{"compound": "amorphous SiO2 with 1.4 × 10¹⁴ free OH groups/cm²", "system": "etch step (*O)3Si(OH) + H2O(g) + H2O(g) → (*O)2Si(OH)2 + *OH + H2O(g) (H2O breaking the Si-O back bond, with a second H2O as the proton's relay), initial coordination shell of the reacting Si: 4 O at 1.62, 1.64, 1.64 and 1.66 Å, scissile bond 1.66 Å, supercell area 1.45 nm²", "method": "HSE06-D3(BJ)//r2SCAN+rVV10", "remark": "one patch of a glass that a learned potential made; one site of one small amorphous model; the surface is metastable, as it has a lower form", "computed HOMO–LUMO gap of the thin slab before the step, including surface states [eV]": 6.89, "slab valence band maximum (VBM) including surface states, relative to vacuum, before reaction [eV]": -8.95, "slab LUMO energy vs. vacuum before the reaction step [eV]": -2.05, "computed thin-slab bandgap (transition state, surface states included) [eV]": 6.53, "computed gap between the highest occupied and lowest unoccupied levels of the thin slab, surface states included, after the step and loss of any gaseous product [eV]": 6.87, "highest occupied orbital energy ε_HOMO of the slab relative to E_vac (post-step, any volatile product removed) [eV]": -8.57}